ScTe [No. 194], (0001) in-plane biaxial strain of +1.6% by optB86b-vdW => density of states within about 0.2 eV of the Fermi level 0.601 states/eV per atom, energy relative to the unstrained cell 2.958 meV/atom, mean in-plane stress, positive in tension 1.238 GPa
GdYIr3Ga [R3m], at 4 GPa by DFT-r2SCAN => density of states within about 0.2 eV of the Fermi level 0.509 states/eV per atom, spin polarisation near the Fermi level 2.75 %, largest spin moment on one atom 7.102 μB
BaMnP2Rh [No. 119] by DFT-HSE06 => density of states within about 0.2 eV of the Fermi level 0.334 states/eV per atom, shear modulus (Hill average) 56.81 GPa, Young's modulus (Hill average) 141.1 GPa, elastic constant C11 211.7 GPa, elastic constant C12 50.69 GPa, elastic constant C13 54.94 GPa
Cd3Cu2Zr3 [No. 189], using the Zr3Au3Cu2 cell parameters by DFT-PBEsol => density of states within about 0.2 eV of the Fermi level 1.113 states/eV per atom
Cd2Cu2MgSr [No. 164] by HSE12s => density of states within about 0.2 eV of the Fermi level 0.372 states/eV per atom
ordered MoGe0.5Si1.5 [No. 25], using the Ti2GeSi3 cell parameters by DFT-r2SCAN => density of states within about 0.2 eV of the Fermi level 0.314 states/eV per atom, Drude plasma energy (mean over directions) 3.400 eV, resistivity times mean free path, ρλ (mean over directions) 20.23 10⁻¹⁶ Ω m²
ordered Mo0.4W0.6N [No. 187] by DFT-r2SCAN => density of states within about 0.2 eV of the Fermi level 0.565 states/eV per atom
Hf3ZrGa2C2 [P3m1] by DFT-PBEsol => density of states within about 0.2 eV of the Fermi level 0.308 states/eV per atom, shear modulus (Hill average) 104.6 GPa, Young's modulus (Hill average) 253.3 GPa, elastic constant C11 303.2 GPa, elastic constant C12 76.17 GPa, elastic constant C13 76.00 GPa
ThCr2Si2-type As2Rh2Sr by MS2 => density of states within about 0.2 eV of the Fermi level 0.441 states/eV per atom
C3Ta2Ti [No. 139] by r2SCAN+rVV10 => density of states within about 0.2 eV of the Fermi level 0.303 states/eV per atom
BaLa [No. 187] by HSEsol => density of states within about 0.2 eV of the Fermi level 1.660 states/eV per atom, shear modulus (Hill average) 6.54 GPa, Young's modulus (Hill average) 17.27 GPa, elastic constant C11 25.81 GPa, elastic constant C12 16.64 GPa, elastic constant C13 6.15 GPa
Ag2Au2BaCa [No. 164], at 8 GPa by DFT-PBEsol => density of states within about 0.2 eV of the Fermi level 0.332 states/eV per atom